formula, case, method, remark, dissociation energy (T = 0 K) [eV]
the gas-phase dissociation SiF3(iPr-amd)⁻ → SiF2(iPr-amd)⁻ (rearranged) + F, "iPr-amd: N,N'-diisopropylacetamidinato", ωB97M-V//ωB97X-D3(BJ), not checked against measurements; the ion is at best metastable; a dipole-bound anion wouldn't show in this basis, 5.01
gas-phase dissociation Hf(SiCl3)(NMe2)3⁺ (rearranged) → Hf(NMe2)3⁺ + SiCl3, -, ωB97M-V//ωB97X-D3(BJ), not checked against measurements, 1.49
gas-phase dissociation Zr(NMe2)(OH)2⁺ → Zr(OH)2 + NMe2⁺ (rearranged), -, ωB97M-V//ωB97X-D3(BJ), not checked against measurements; a ground state's spin is unsure, 3.95
the gas-phase dissociation Ti(NHtBu)(OMe)3⁻ → Ti(NHtBu)(OMe)2 + OCH3⁻, -, ωB97M-V//ωB97X-D3(BJ), not checked against measurements, 3.01
gas-phase dissociation ScH(OiPr)2⁺ (rearranged) → ScH(OiPr) + OiPr⁺ (rearranged), -, ωB97M-V//ωB97X-D3(BJ), not checked against measurements, 3.34
gas-phase dissociation Hf(NiPr2)(OMe)3⁺ → Hf(NiPr2)(OMe)2⁺ (rearranged) + OCH3, -, ωB97M-V//ωB97X-D3(BJ), not checked against measurements, 3.53
gas-phase reaction MgH(NiPr2)⁻ → MgH + NiPr2⁻, -, ωB97M-V//ωB97X-D3(BJ), not checked against measurements; the ion is at best metastable, 2.32
gas-phase dissociation MnCp(CO)2(NH3)⁺ → MnCp(CO)(NH3)⁺ + CO, -, ωB97M-V//ωB97X-D3(BJ), not checked against measurements; the double hybrid and the other functionals disagree; a ground state's spin is unsure, 0.59
gas-phase dissociation ZrH(vinyl)3⁺ (rearranged) → Zr(vinyl)3 + H⁺, -, ωB97M-V//ωB97X-D3(BJ), not checked against measurements, 10.58
gas-phase dissociation Co(NH2)(iPr-amd)⁻ → Co(iPr-amd) + NH2⁻, "iPr-amd: N,N'-diisopropylacetamidinato", ωB97M-V//ωB97X-D3(BJ), not checked against measurements, 3.43
the gas-phase dissociation Se(NMe2)⁺ → Se + NMe2⁺ (rearranged), -, ωB97M-V//ωB97X-D3(BJ), not checked against measurements, 0.46
gas-phase dissociation BCl2(hmds)⁺ → BCl(hmds)⁺ + Cl, hmds: bis(trimethylsilyl)amido, ωB97M-V//ωB97X-D3(BJ), not checked against measurements, 1.73
the gas-phase dissociation MgPh2⁺ → MgPh⁺ + Ph, -, ωB97M-V//ωB97X-D3(BJ), not checked against measurements, 1.83
gas-phase dissociation MnCp(C2Me2)(CO)⁺ → MnCp(CO) + MeC≡CMe⁺, C2Me2: 2-butyne, ωB97M-V//ωB97X-D3(BJ), not checked against measurements; a ground state's spin is unsure, 3.95
gas-phase dissociation MnCp(CO)(OH2)⁻ (in loosely held pieces) → MnCp(CO)⁻ + H2O, -, ωB97M-V//ωB97X-D3(BJ), not checked against measurements; spin-contaminated, 0.48
gas-phase dissociation PdF(hfac)⁻ → Pd(hfac)⁻ + F, hfac: hexafluoroacetylacetonato, ωB97M-V//ωB97X-D3(BJ), not checked against measurements, 4.63